Simulation summary

When Fe2Sb3 (iron antimonide) [R-3c, No. 167] is calculated with PBEsol, the B0 is 118 GPa. We ran rVV10 on Zr2TaSe4STe [Cm, No. 8] and found that its B0 is 34 GPa. When VMoAs4 (vanadium molybdenum arsenide) [Cm, No. 8] is calculated with PET-OMat-S (machine-learned potential), the B0 is 118 GPa. When MoCoRhCu [I-4m2] is calculated with HSE03, the B0 is 258 GPa. When Si3GeC4 [Amm2] is calculated with PET-OMat-S (machine-learned potential), the B0 is 184 GPa. When PdCu4 intermetallic [I4/m, No. 87] is calculated with PET-OMAD-S (machine-learned potential), the B0 is 159 GPa. We ran SevenNet-l3i5 (machine-learned potential) on Zr3O2 (zirconium oxide) [R-3c, No. 167] and found that its B0 is 228 GPa. We ran SevenNet-0 (machine-learned potential) on Ti3IrO (titanium iridium oxide) [Cmcm, No. 63] (remark: doubtful: it relaxed to a cell whose proportions differ from the given one's by over 8%) and found that its B0 is 187 GPa. We ran HISS on Ti5V3N2 (titanium vanadium nitride) [I4/mmm, No. 139] and found that its B0 is 214 GPa. When TaV2W3 intermetallic [P4/mmm, No. 123] is calculated with SevenNet-l3i5 (machine-learned potential), the B0 is 252 GPa. When La3Pd intermetallic [Cmcm, No. 63] is calculated with PET-OMat-S (machine-learned potential), the B0 is 31 GPa. When GaAlNSb [Cc, No. 9] is calculated with PBEsol, the B0 is 99 GPa. When Ta2MoZnGa intermetallic [Pmc21, No. 26] is calculated with PET-OMAD-S (machine-learned potential), the B0 is 198 GPa. We ran PBEsol on Fe2PtPdNi2 intermetallic [P4/mmm, No. 123] and found that its B0 is 219 GPa. When MoCo2Cu [I4/mmm] is calculated with HSE03, the B0 is 259 GPa. When Co6Cu intermetallic [C2/m, No. 12] is calculated with MEAM (force field), the B0 is 190 GPa.